DFT results

Task: estimate the PBEsol result for a (100) film of CaRuSn (about 9 Å thick (on the ordered crystal's own axes), with Y for the outermost Ca).
Answer: average nearest-neighbor distance 2.691 Å, thickness d from the bottommost to the topmost atom 6.923 Å and nearest-neighbour distance from a substitution site to the rest of the slab 2.777 Å